First-principles data

Formula & Symmetry & Case & Functional & Remark & Result \\
\hline
Zr2PtPdAl2 & P-6m2 & neutral Pt vacancy, 36-atom cell, from the pure elements & r2SCAN & - & E_f 3.3 eV \\
ZrTiAs2(11-20) surface & P-3m1 & thickness t = 9.2 Å & LDA & - & E_vac − E_F 4.3 eV \\
thallium tin trichloride & R3c & tin-site indium, 1 in every 6 substituted & PBEsol & - & unit-cell edge length a 7.626 Å; c-axis lattice parameter 18.69 Å; mean dopant-site bond length (CN = 3) 2.702 Å; ΔV_atom/V_atom 0.019 % \\
WSb2S(110) surface & C2/m & thickness t = 15.6 Å & r2SCAN+SOC & - & density of electronic states g(E) within roughly 0.2 eV on either side of the Fermi level 0.253 states/eV per atom \\
InAlGa2P2Sb2 & P1 & - & PBEsol & - & hardness (Vickers, empirical estimate) 5.273 GPa; polycrystalline longitudinal sound velocity 4.779 km s⁻¹; v_t (polycrystal) 2.695 km s⁻¹; Debye temperature (elastic) 303.9 K \\
Ni5Ga6 & C2/m & neutral Ni vacancy (site 2 of 3), 33-atom cell & r2SCAN & - & avg. 1NN radial relaxation around the defect (+ outward, − inward) -0.037 Å; largest displacement of a host atom 0.108 Å \\
MgIn2As2 & P63/mmc & (10-10) surface, 10.5 Å film & HSE06 & doubtful: it includes the strain energy of another functional's geometry & surface energy σ 1.0 J/m2 \\
ZrTi2Pt3Si3 & P3m1 & - & r2SCAN & - & theoretical lowest direct bandgap 1.643 eV \\
MgCr4S8 & R-3m & chromium-site iron (site 2 of 2), 1 in every 8 substituted & PBEsol+DMFT & - & largest screened d-shell local moment in the paramagnetic phase 2.925 μB; highest instantaneous on-site magnetic moment of the d electrons 3.191 μB \\
Pb4GeTe5(110) surface & I4 & thickness t = 14.2 Å & PBEsol & - & E_vac − E_VBM 4.5 eV \\
Ga3AlN2P2(11-20) surface & R3m & thickness t = 5.3 Å & r2SCAN+SOC & - & E_vac − E_VBM 5.4 eV \\
ScMn4Al8 & I4/mmm & neutral aluminum-on-manganese antisite defect, 26-atom supercell & rSCAN & - & density of electronic states g(E) within roughly 0.4 eV on either side of the Fermi level 0.517 states/eV per atom \\
TaNb3C2(010) surface & Pmn2_1 & thickness t = 10.9 Å & r2SCAN & - & E_vac − E_F 3.3 eV \\
CaMgAg5(100) surface & I-4m2 & thickness t = 10.6 Å & MGGAC & - & E_vac − E_F 4.0 eV \\
Ge2Si2C & Cm & neutral carbon vacancy (site 1 of 2), 50-atom supercell & GFN1-xTB (tight binding) & - & density of electronic states g(E) within roughly 0.4 eV on either side of the Fermi level 0.184 states/eV per atom \\
Mg9Si5 & P6_3/m & magnesium-site lead (4-fold site), 1 in every 18 substituted & LDA & - & density of electronic states g(E) within roughly 0.4 eV on either side of the Fermi level 0.196 states/eV per atom \\